Calculated properties

orthorhombic PtSi (space group Pnma), C at a vacancy of Pt near Pt on Si's site by r²SCAN (remark: not checked against measurements; the crystal distorts easily, so it may depend on the cell; may depend on the cell's size) -> formation energy referenced to C substituting for Si -1.32 eV